Simulation summary

We ran HSE06 on hafnium(IV) silicate in Cmmm, no. 65 (biaxially strained by +2.4% in the (010) plane) and found that its largest Hf–ligand distance in the first coordination shell is 2.085 Å and its out-of-plane strain ε_⊥ for the (010) orientation is -0.352 %.
We ran r2SCAN on the hafnium cobalt silicide HfCoSi in Pnma, no. 62 (biaxially strained by -2.4% in the (001) plane) and found that its largest Hf–ligand distance in the first coordination shell is 3.324 Å and its out-of-plane strain ε_⊥ for the (001) orientation is 2.208 %.
We ran r2SCAN on the hafnium cobalt germanide HfCoGe in Pnma, no. 62 (+1% axial strain in the [010] direction) and found that its largest Hf–ligand distance in the first coordination shell is 3.474 Å and its ⟨ε_⊥⟩ is -0.330 %.
When Al1 Hf2 N5 Ti1 W1 in Imm2, no. 44 (+1% axial strain in the [010] direction) is calculated with r2SCAN, the largest Hf–ligand distance in the first coordination shell is 2.301 Å and the ⟨ε_⊥⟩ is -0.202 %.